{"formula": "Cd2Pb2Se3Te", "sg": "P3m1", "case": "on the lattice of Cd2Hg2Se3Te", "xc": "DFT (PBEsol)", "median optical excitation energy [eV]": 3.865}
{"formula": "RhThAs", "sg": "F-43m", "xc": "HSE06 hybrid DFT", "median optical excitation energy [eV]": 3.874}
{"formula": "tetragonal BaTiO3", "sg": "P4mm", "case": "+5.4% shear strain between [100] and [001]", "xc": "DFT (PBEsol)", "median optical excitation energy [eV]": 6.426, "ΔE vs. the undeformed cell [meV per atom]": 11.71, "shear component of the stress tensor [GPa]": 5.816}
{"formula": "GaSnSiN3", "sg": "Cc", "xc": "HSE06+BSE", "median optical excitation energy [eV]": 5.293}
{"formula": "In5As3S3", "sg": "Pmm2", "xc": "r2SCAN meta-GGA", "median optical excitation energy [eV]": 4.489}
{"formula": "SnPbK2GeSe4", "sg": "Cm", "xc": "r2SCAN meta-GGA", "median optical excitation energy [eV]": 3.926}
{"formula": "HfSn3S3Se5", "sg": "P3m1", "case": "-1% (0001) biaxial strain", "xc": "rev-vdW-DF2", "median optical excitation energy [eV]": 3.883, "ΔE vs. the undeformed cell [meV per atom]": 2.150, "avg. in-plane stress (+ = tension) [GPa]": -1.361}
{"formula": "SnPbK2GeS4", "sg": "Cm", "case": "at the lattice parameters of K2PbSnGeSe4", "xc": "DFT (PBEsol)", "median optical excitation energy [eV]": 3.772}
{"formula": "PtHfS3Te", "sg": "P3m1", "case": "uniaxial strain ∥ [0001]: +4.5%", "xc": "rev-vdW-DF2", "median optical excitation energy [eV]": 2.626, "ΔE vs. the undeformed cell [meV per atom]": 3.258, "applied uniaxial stress (σ > 0 for tension) [GPa]": 1.032}
{"formula": "4H-tin(IV) sulfide", "case": "uniaxial strain ∥ [11-20]: +2%", "xc": "r2SCAN+D3(BJ)", "median optical excitation energy [eV]": 5.793, "ΔE vs. the undeformed cell [meV per atom]": 3.298, "applied uniaxial stress (σ > 0 for tension) [GPa]": 2.294}
{"formula": "MgZnC", "sg": "P4222", "xc": "HSE06 hybrid DFT", "median optical excitation energy [eV]": 5.342, "ΔE relative to the F-43m configuration [meV per atom]": 72.39}
{"formula": "strontium hafnium selenide", "sg": "Amm2", "xc": "TASK", "median optical excitation energy [eV]": 4.552}